Computed values

At the r2SCAN meta-GGA level, B at the Σ5 (210)[001] symmetric tilt grain boundary in fcc Ir (1.21 solutes per nm² of boundary) (remark: this method missed its lab check) shows a segregation energy from its most stable site in bulk Ir (negative if bound) (most stable site) of -1.85 eV.